Task: estimate the r²SCAN result for the (001) TaV$_{5}$C$_{4}$ surface in C2/m, monoclinic.
Answer: surface energy 2.83 J/m2

Q: What does r²SCAN give for the (111) V$_{8}$N surface in P4$_{2}$/mnm, tetragonal?
A: The surface energy is 2.98 J/m2.

Task: estimate the r2SCAN+rVV10 result for the (100) CaRhIn surface in Pnma, orthorhombic.
Answer: surface energy 1.18 J/m2

Task: estimate the r²SCAN result for the (10$\bar{1}$0) Ca$_{3}$Ga$_{3}$Ge$_{2}$TaO$_{14}$ surface in P321, trigonal.
Answer: surface energy 1.00 J/m2